Computed values

- a-SiO2/largely crystalline HfO2 stack with a dipole layer of 75% Be/25% Ti oxide: r²SCAN with HSE06's opening (remark: a learned potential made the glass) theoretical energy gap of the slab 4.450 eV
- a-SiO2/largely crystalline HfO2 stack with a dipole layer of 75% Mo/25% Dy oxide: r²SCAN with HSE06's opening (remark: a learned potential made the glass; 4f levels left out) theoretical energy gap of the slab 3.163 eV
- amorphous SiO2/largely crystalline HfO2 with an oxide layer of 75% Al and 25% Zr: r²SCAN with HSE06's opening (remark: a learned potential made the glass) theoretical energy gap of the slab 5.133 eV
- a-SiO2/largely crystalline HfO2 stack with a dipole layer of 75% Be/25% Li oxide: r²SCAN with HSE06's opening (remark: a learned potential made the glass) theoretical energy gap of the slab 5.056 eV
- a-SiO2/largely crystalline HfO2 stack with a dipole layer of 50% Sm/50% Ti oxide: r²SCAN with HSE06's opening (remark: a learned potential made the glass; 4f levels left out) theoretical energy gap of the slab 4.428 eV
- amorphous SiO2/largely crystalline HfO2 with an oxide layer of 75% Ta and 25% Nb: r²SCAN with HSE06's opening (remark: a learned potential made the glass) theoretical energy gap of the slab 4.390 eV
- a-SiO2/largely crystalline HfO2 stack with a dipole layer of 50% Li/50% Ta oxide: r²SCAN with HSE06's opening (remark: a learned potential made the glass) theoretical energy gap of the slab 4.756 eV
- a-SiO2/largely crystalline HfO2 stack with a dipole layer of 75% Sr/25% Sc oxide: r²SCAN with HSE06's opening (remark: a learned potential made the glass) theoretical energy gap of the slab 4.852 eV
- a-SiO2/largely crystalline HfO2 stack with a dipole layer of 75% Y/25% B oxide: r²SCAN with HSE06's opening (remark: a learned potential made the glass) theoretical energy gap of the slab 5.013 eV
- amorphous SiO2/largely crystalline HfO2 with an oxide layer of 75% Sr and 25% Ga: r²SCAN with HSE06's opening (remark: a learned potential made the glass) theoretical energy gap of the slab 4.783 eV
- a-SiO2/largely crystalline HfO2 stack with a dipole layer of 75% Sr/25% Lu oxide: r²SCAN with HSE06's opening (remark: a learned potential made the glass) theoretical energy gap of the slab 4.745 eV
- amorphous SiO2/predominantly crystalline HfO2 with an oxide layer of lithium at 3.6×10¹⁴ cations/cm²: r²SCAN with HSE06's opening (remark: a learned potential made the glass; this method failed its lab check) theoretical energy gap of the slab 4.951 eV
- a-SiO2/largely crystalline HfO2 stack with a dipole layer of 75% W/25% Nb oxide: r²SCAN with HSE06's opening (remark: a learned potential made the glass) theoretical energy gap of the slab 3.826 eV
- a-SiO2/largely crystalline HfO2 stack with a dipole layer of 50% Ce/50% Li oxide: r²SCAN with HSE06's opening (remark: a learned potential made the glass) theoretical energy gap of the slab 2.706 eV
- a-SiO2/largely crystalline HfO2 stack with a dipole layer of 50% Mg/50% Th oxide: r²SCAN with HSE06's opening (remark: a learned potential made the glass) theoretical energy gap of the slab 5.054 eV
- a-SiO2/largely crystalline HfO2 stack with a dipole layer of 50% Ga/50% In oxide: r²SCAN with HSE06's opening (remark: a learned potential made the glass) theoretical energy gap of the slab 4.140 eV